| compound | symmetry | method | energy of formation [eV/atom] | experiment |
|---|---|---|---|---|
| LiI | Fm-3m | SCAN | -1.34 | formation enthalpy -270.3 kJ/mol (cubic, 298 K) |